Computed values

Q: What does DFT (LDA) give for Hf1 O8 Ti3 in C2/m, No. 12?
A: The calculated smallest direct gap is 1.845 eV.

Q: What does GLLB-SC give for Cd1 Pb1 Se1 Te1 in Pmm2, No. 25?
A: The calculated smallest direct gap is 2.000 eV.

Q: What does HSE06@PBE give for Ag1 Bi1 O2 in C2/m, No. 12 (under uniaxial strain of -1.2% in the [001] direction)?
A: The calculated smallest direct gap is 2.977 eV.

Q: What does PBE0+D3(BJ) give for La2 O9 Sc3 Y1 in P4/mmm, No. 123?
A: The calculated smallest direct gap is 4.823 eV.

Q: What does HSE06@PBE give for cesium lead chloride in R3m, No. 160?
A: The calculated smallest direct gap is 2.489 eV.

Task: estimate the hybrid DFT (HSE06) result for silver orthovanadate in C2/c, No. 15 (-2.25% (001) biaxial strain).
Answer: calculated smallest direct gap 2.493 eV

As measured, TiO2 (anatase, I41/amd) at ambient pressure has a smallest direct gap of 3.5 eV.
Task: estimate the DFT (PBE) result for anatase TiO2 in I41/amd (at 9 GPa).
Answer: calculated smallest direct gap 2.441 eV

Experiment gives unstrained ZnO (wurtzite, P63mc) a band gap of 3.37 eV.
Q: What does GW (G0W0 from PBE) give for B1 zinc oxide (under uniaxial strain of +2% in the [110] direction)?
A: The calculated smallest direct gap is 3.236 eV.

Task: estimate the rev-vdW-DF2 result for phosphorus triiodide in R-3, No. 148 (under uniaxial strain of -1.5% in the [1-100] direction).
Answer: calculated smallest direct gap 2.002 eV

In the lab, unstrained SnO (P4/nmm) shows a smallest direct gap of 2.27 eV.
Task: estimate the revPBE+D3(BJ) result for tin monoxide in Pmn2₁, No. 31 (under uniaxial strain of -1% in the [001] direction) (remark: doubtful: it relaxed to a cell whose proportions differ from the given one's by over 8%).
Answer: calculated smallest direct gap 1.689 eV

Q: What does GW (G0W0 from PBE) give for calcium stannate in R3m, No. 160?
A: The calculated smallest direct gap is 4.581 eV.

Q: What does HSE06@PBE give for Ag1 Ge1 Li1 O3 in Pmm2, No. 25 (under uniaxial strain of +0.5% in the [001] direction)?
A: The calculated smallest direct gap is 2.532 eV.

Q: What does DFT (PBEsol) give for InGaAlP3 in Cm?
A: The calculated smallest direct gap is 1.382 eV.

Task: estimate the HSE06@PBE result for Ge1 O4 Si1 in I-4m2, No. 119 (lattice fixed to that of SnSiO₄).
Answer: calculated smallest direct gap 3.864 eV

Task: estimate the PBE0@PBE result for Ga1 In1 O6 Y2 in P-6m2, No. 187.
Answer: calculated smallest direct gap 4.702 eV

As measured, unstrained InSb (cubic, F-43m) has a band gap of 0.18 eV (300 K).
Q: What does PW91 give for indium antimonide (lattice fixed to that of GaSb)?
A: The calculated smallest direct gap is 0.727 eV.